First-principles data

Within DFT-PBEsol, the (110) surface of ScCoTe in F-43m (4.2 Å film) is found to have a conduction band minimum below the vacuum level of 3.31 eV.

The (001) surface plane of Ag₂Cd in Immm, #71 (9.0 Å thick) was studied in optB88-vdW, where its electron work function equals 4.20 eV.

Experimentally, MgO (Fm-3m) has an electron affinity of 1 eV. The (10-10) surface plane of B4 magnesia (5.7 Å thick) was studied in DFT (LDA), where its conduction band minimum below the vacuum level equals 2.93 eV.

Within SevenNet-0 (machine-learned potential), CsHF2 in I4/mcm is found to have a volume per atom of 19.3 Å^3/atom.